First-principles data

AgInCr4Se8 (F-43m), -1.5% biaxial strain in the (111) plane
functional: MACE-MPA-0 (machine-learned potential)
strain energy: 3.364 meV atom⁻¹
mean biaxial stress (tension positive): -1.591 GPa